Simulation summary

Q: What does DFT-r2SCAN give for an In atom (bonded to 6 O; to 5 O without the defect; 2.56 Å from the defect) at interstitial H (charge -1; as a hydroxyl; nearest metals Ga at 2.5 Å, In at 2.6 Å, Zn at 2.8 Å, Zn at 2.9 Å and In at 3.1 Å) in amorphous InGaZnO4 (remark: not checked against measurements; a learned potential made the glass; it may ionize in a larger cell; metals trap two of the electrons, and in HSE06 such forms are almost never as stable as charge +1; without the cell's charged background, about 0.2 eV higher per unit of positive charge; with the core hole its sign may differ)?
A: The In 1s XPS binding energy shift (initial-state approximation) referenced to the mean of all In sites in the defect-free film is -0.04 eV and the In 1s binding energy shift without final-state effects, relative to the same atom in the absence of the defect is -0.44 eV.